Simulation summary

compound, system, theory, result
[Cd(NO3)(OH)(H2O)4] in water, "distorted octahedral, singlet, ligand bound by 1 O; ligand, in any protonation state: nitrate", ωB97M-V/SMD//B3LYP-D4 with no outer waters, IAO charge on Cd 1.57 e; IAO fragment charge of the NO3 ligand -0.88 e; IAO charge per coordinated H2O (avg.) 0.02 e; partial charge on the hydroxide ligand from intrinsic atomic orbital analysis -0.77 e; partial charge on the most positive H atom from intrinsic atomic orbital analysis 0.431 e
aqueous [Cd(C6H5N3)(H2O)5]²⁺, "octahedral, singlet, ligand bound by 1 ring N, protonated at ring N; ligand, in any protonation state: benzotriazole", ωB97M-V/SMD//B3LYP-D4 with no outer waters, IAO charge on Cd 1.59 e; intrinsic atomic orbital charge on the benzotriazole ligand 0.13 e; IAO charge per coordinated H2O (avg.) 0.06 e; partial charge on the most positive H atom from intrinsic atomic orbital analysis 0.433 e